With LDA, we obtain for the SbTi5(010) surface (#65) (film 19.5 angstroms in thickness) (remark: doubtful: it includes the strain energy of another functional's geometry) a surface energy of 2.5 J m⁻².
With HSE06, we obtain for Sb substituting for Ti in Ti4O5 (I4/m) (1 in 16) a DOS within ~0.4 eV of EF of 0.148 states/eV per atom.
Calculations on the Pd3Ta(10-11) surface (#194) (film 13.2 angstroms in thickness) with HSE03 yield a WF of 4.2 eV.
With r²SCAN, we obtain for In2MgRh3 (#65) a lattice parameter a of 4.489 angstrom, a cell parameter along the b axis of 13.46 angstrom, a c lattice constant of 6.323 angstrom, a D_calc of 9.783 g/cm3, an average nearest-neighbor distance of 2.728 angstrom and a minimum distance between any two atoms of 2.713 angstrom.